We ran r2SCAN meta-GGA on Mo₅Ge₃ (#140) and found that its bulk modulus is 231 GPa.